Simulation summary

1. brownmillerite-type dicalcium ferrite: HSE06 theoretical least direct gap 3.35 eV
2. AlSrSbO$_{5}$ (C2/c, monoclinic): r²SCAN gap slope with pressure 75.4 meV/GPa, theoretical gap slope with log volume -9.04 eV, theoretical least direct gap slope with log volume -7.89 eV, hydrostatic bulk modulus 120 GPa
3. Ni$_{8}$LaCaB$_{2}$ (P6/mmm, hexagonal): r²SCAN energy of formation -0.37 eV/atom
4. C16H13ClFN3O2S (P-1): r2SCAN+rVV10 shifted to the HSE06 gap theoretical onset above band gap 0.22 eV, onset of direct absorption at 10 per μm 2.97 eV, direct absorption at 589 nm 0.00 per μm, efficiency of an ideal solar cell 0.5 μm thick by direct absorption 7.4 %